First-principles data

- Nb₃Ge(111)/NiBr₂(0001) stack: r2SCAN+rVV10 shortest distance across 2.71 Å, interface dipole -1.23 eV
- WS₂(0001)/NaInSe₂(011̄2) stack, fit 2: r2SCAN+rVV10 work of separation 0.195 J/m², shortest distance across 3.39 Å, interface dipole 0.0846 eV
- GaF₃(011̄2)/TaON(100): r2SCAN+rVV10 with HSE06 band edges valence offset (film less substrate) -3.40 eV, conduction offset (film less substrate) 1.28 eV
- GaS(0001)/CaCd₂P₂(0001) stack: r2SCAN+rVV10 work of separation 0.310 J/m², shortest distance across 3.06 Å, interface dipole -0.101 eV